First-principles data

| formula | case | functional | remark | minimum adsorbate–surface Cl–Rh distance [Å] | Cl-H bond length of the adsorbed species [Å] |
|---|---|---|---|---|---|
| HCl adsorbed on N-precovered Rh(111) with 6.0 N atoms per nm² | supercell area of 1.01 nm² | rev-vdW-DF2 | the layer has a lower arrangement that the search missed | 2.56 | 1.32 |